Simulation summary

PBEsol predicts that Pb6STe5 [C2/m] (-2% biaxial strain in the (010) plane) has a strain energy of 7.759 meV/atom and a mean in-plane normal stress in the tension-positive convention of -1.951 GPa. LAK gives tetragonal SnRbCsI₆ [#131] (remark: doubtful) an energy difference ΔE with respect to the F-43m ordered configuration of -0.298 meV/atom. AM05 predicts that tetragonal Al₅Co₄W [#123] has a magnetic moment of 0.00 μB per atom. PBEsol gives tetragonal HfBa₂GeO₆ [#123] a threshold energy for strong absorption (10 per micrometer) of 4.239 eV, a 589 nm reflectivity of 15.48 %, an index of refraction at 589 nm of 2.297, an absorption index k at 589 nm of 0.000, an index of refraction at 193 nm of 2.270 and an absorption index k at 193 nm of 1.208. PBEsol predicts that orthorhombic AgAu₄Sb [#65] has a ΔE_f of 0.02 eV atom⁻¹. B3LYP predicts that rhombohedral ScCdPS [#160] has a V/N of 26.6 Å^3/atom. rVV10 gives rhombohedral FeBr₃ [#148] (external pressure of 1 GPa) a V/N of 25.9 Å^3/atom. GFN1-xTB (tight binding) gives trigonal CGe₁₃Si₂ [#156] (under biaxial strain of +2% in the (0001) plane) a DOS within ~0.4 eV of E_F of 0.143 states/eV per atom, a strain energy of 8.704 meV/atom and a mean in-plane normal stress in the tension-positive convention of 2.948 GPa. WC gives tetragonal HfSmSi [#139] a computed electronic band gap of 0.00 eV. TM predicts that C10H8I2N2Pt [C2/c] (at 2 GPa) (remark: doubtful) has a m_h* (harmonic average over directions) of 2.289 m0. MVS gives monoclinic Sc₂Fe₂CSn₂ [#12] (FM state) a magnetic moment of 0.79 μB per atom. HSE06 predicts that orthorhombic PuNa₃O₄ [#69] (under biaxial strain of +1.2% in the (001) plane) has a largest on-site spin moment of 3.473 μ_B. HISS gives orthorhombic CuAu₇ [#65] (remark: doubtful: it relaxed to a cell whose proportions differ from the given one's by over 8%) a computed electronic band gap of 0.00 eV. PBEsol predicts that tetragonal CsHBr₂ [#140] has a shear modulus (VRH average) of 4.93 GPa, a VRH Young's modulus of 12.88 GPa, an elastic modulus C11 of 17.25 GPa, an elastic modulus C12 of 10.05 GPa and an elastic modulus C13 of 7.77 GPa. r2SCAN predicts that tetragonal InCo₂Nb₂ [#127] (under uniaxial strain of +3% in the [100] direction) has a V/N of 15.3 Å^3/atom. r2SCAN predicts that cubic Na₃SbTe₄ [#217] has a V/N of 32.9 Å^3/atom. OFR2 gives rhombohedral Ti₂Nb₃Ta₂ [#166] a ΔE_f of 0.06 eV atom⁻¹. r2SCAN predicts that Co3Pd5 [P4/mmm] (-3% biaxial strain in the (001) plane) (remark: doubtful) has a strain energy of 22.01 meV/atom. vdW-DF-C09 gives SbAs3Te6 [P21/m] (+3.6% biaxial strain in the (001) plane, other dimensions held) a computed electronic band gap of 0.31 eV. HISS predicts that borazine (BNH₂) (external pressure of 0.5 GPa) has a computed electronic band gap of 6.82 eV. PBEsol predicts that LaMn2GeSi [I4mm] (spins alternating (001) planes) has an a of 3.987 angstrom, a lattice parameter c of 10.69 angstrom, a crystallographic density D_x of 6.832 g/cm^3 and a mean NN distance of 2.519 angstrom. PET-OMat-S (machine-learned potential) gives ScNi3B2 [P6/mmm] a V/N of 10.5 Å^3/atom. r2SCAN predicts that monoclinic CdLi₂SiS₂Se₂ [#9] (under biaxial strain of +1.5% in the (001) plane) has a V/N of 22.6 Å^3/atom. PBEsol predicts that monoclinic Zn₂Cu₂AgAu₂ [#12] has a DOS within ~0.2 eV of E_F of 0.280 states/eV per atom. OFR2 predicts that tetragonal Ta₅Te₂ [#139] has a DOS within ~0.2 eV of E_F of 0.701 states/eV per atom. HSE06 predicts that monoclinic Cu₃Pt₂Rh₂ [#12] has a computed electronic band gap of 0.00 eV. r2SCAN gives orthorhombic TiTl₂BeTe₄ [#42] a ΔE_f of -0.47 eV atom⁻¹. MS-B86bl gives MnIrCoAl [P4/nmm] (+0.8% uniaxial strain along [001]) a DOS within ~0.2 eV of E_F of 0.616 states/eV per atom, a DOS spin polarization near E_F of 71.74 % and a largest on-site spin moment of 3.174 μ_B. PBEsol predicts that CdHgZn3Se5 [Imm2] (+3% biaxial strain in the (001) plane) has a computed minimum vertical band gap of 0.427 eV. MEAM (force field) predicts that bcc V (under biaxial strain of +1% in the (111) plane) has a strain energy of 1.695 meV/atom and a mean in-plane normal stress in the tension-positive convention of 1.936 GPa. evGW0@r²SCAN gives AsSe2 [C2/m] a computed electronic band gap of 1.09 eV. rSCAN gives Hf3Pt4Ge4 [Immm] a DOS within ~0.4 eV of E_F of 0.284 states/eV per atom.